r2SCAN+U run on hexagonal FeInO₃ finished: ΔE_f = -1.81 eV/atom
r2SCAN meta-GGA run on NiTi₂V₂N₃ in P3̄m1, #164 finished: ΔE_f = -1.19 eV/atom
r2SCAN meta-GGA run on SrNbVO6 in C2 finished: ΔE_f = -2.96 eV/atom
r2SCAN meta-GGA run on RbK₂LiGe₃Si in P2₁2₁2₁, #19 finished: ΔE_f = -0.29 eV/atom